Calculated properties

* rhombohedral Ni3C, ε_biax = +1% in the (10-10) plane: r²SCAN (remark: without LO-TO splitting) highest phonon wavenumber at q = 0 (without LO–TO splitting) 684 1/cm
* YGe2NbO8 in I-4: CAM-B3LYP softest optical mode frequency at q = 0 (negative if unstable) 162.5 1/cm
* trigonal HgZn3S2Se2 in P3m1: GGA-PBEsol theoretical Eg 0.7 eV
* LaPt2CuSi2 in P-3m1, on the lattice of LaPt2PdSi2: r²SCAN density of states N(E) averaged over approximately EF ± 0.2 eV 0.486 states/eV per atom, free-carrier plasma energy averaged over all directions 5.487 eV, unscreened plasma energy in the basal plane 6.293 eV, c-axis Drude plasma frequency 3.338 eV, ρ × λ (directional average) 11.39 10⁻¹⁶ Ω m², resistivity–mean free path product in the basal plane 9.233 10⁻¹⁶ Ω m²
* monoclinic Sn5GeSi3C3 in Cm, ε_biax = -1% in the (010) plane: DFT-LDA density of states N(E) averaged over approximately EF ± 0.4 eV 0.092 states/eV per atom, E_strain 2.603 meV/atom, average in-plane stress (σxx + σyy)/2 (tensile > 0) -2.185 GPa
* tetragonal LuRu2P2 in I4/mmm: SevenNet-0 (machine-learned potential) volume per atom 15 Å3/atom
* tetragonal Mg4GeSe5 in I4/m: HSEsol volume per atom 20 Å3/atom
* tetragonal Li3PSe4 in I-42m: SevenNet-0 (machine-learned potential) C44 8.57 GPa, Voigt-Reuss-Hill Poisson ratio ν_VRH 0.369, speed of sound (longitudinal, polycrystalline) 3.147 km/s, transverse elastic wave velocity in the polycrystal 1.435 km/s, Debye temperature derived from elastic moduli 167.1 K
* L12 VRh3, ε_[111] = +1.5%, uniaxial: HSE (remark: without LO-TO splitting) highest phonon wavenumber at q = 0 (without LO–TO splitting) 255 1/cm
* triclinic Co3Nb2O8 in P-1: GGA-PBEsol (remark: without LO-TO splitting) highest phonon wavenumber at q = 0 (without LO–TO splitting) 760 1/cm
* orthorhombic Pb3CdSn2Se6 in Amm2: MACE-MPA-0 (machine-learned potential) formation energy per atom -0.5 eV per atom
* Hg6ZnS2Se5 in R3m, +1.12% shear strain between [0001] and [1-100]: PET-MAD-S 1.6 (machine-learned potential) E_strain 0.140 meV/atom, shear stress 0.149 GPa
* orthorhombic SrSiN2 in Cmce: LAK (remark: doubtful: it includes the strain energy of another functional's geometry) formation energy per atom -1.4 eV per atom
* cubic CdLaYAl in F-43m: MACE-MPA-0 (machine-learned potential) softest optical mode frequency at q = 0 (negative if unstable) 83.51 1/cm
* FeAsTe in P21/c, -1% uniaxial strain along [010]: PET-OMat-S (machine-learned potential) softest optical mode frequency at q = 0 (negative if unstable) 89.53 1/cm
* SrCaPt2Ge2Si4 in Amm2: GGA-PBEsol formation energy per atom -0.7 eV per atom